Calculated properties

With PBEsol, we obtain for ordered Ga0.5Al0.5P0.25As0.75 (#1) a lattice constant a of 3.973 Å, a lattice constant b of 6.874 Å and a lattice constant c of 6.875 Å.

Calculations on Ni7Si4 (#187) with PBEsol yield a lattice constant a of 3.822 Å and a lattice constant c of 9.697 Å.

Calculations on a neutral H interstitial in Mg2SSe (R3m) (32-atom cell, from the pure elements) with PBEsol yield a formation energy of 1.95 eV.

Calculations on the (100) surface of Ga2Ta3 (P4/mbm) (10.2 Å film) with optB88-vdW (remark: doubtful: it includes the strain energy of another functional's geometry) yield a surface energy of 2.74 J/m2.